At the GGA-PBEsol level, a single Cr adatom at an A step (with a square microfacet) of Pt(111) shows an E_step − E_terrace (adatom at the lower step edge) of -1.108 eV.